First-principles data

* wurtzite aluminum nitride, Mo interstitial defect: r2SCAN nearest-neighbour Mo–N distance, charge state +3 2.05 Å, nearest-neighbour Mo–N distance, charge state +2 2.07 Å, nearest-neighbour Mo–N distance, charge state +1 2.18 Å, nearest-neighbour Mo–N distance, charge state 0 2.21 Å
* ordered Sc$_{0.125}$Al$_{0.875}$N (Cm, No. 8), Sc-site Mo, ordered alloy: HSE06 nearest-neighbour Mo–N distance, charge state 0 1.99 Å, Mo off-site displacement, q = 0 0.16 Å, nearest-neighbour Mo–N distance, charge state -1 2.05 Å, Mo off-site displacement, q = -1 0.15 Å, nearest-neighbour Mo–N distance, charge state -2 2.14 Å, Mo off-site displacement, q = -2 0.29 Å
* ordered In$_{0.125}$Al$_{0.875}$N (Cm, No. 8), Al-site Mo, chemically ordered alloy, 4b site, 4 N neighbors, mean bond length 1.90 Å: r2SCAN (remark: this charge state isn't settled) nearest-neighbour Mo–N distance, charge state 0 2.05 Å, Mo off-site displacement, q = 0 0.13 Å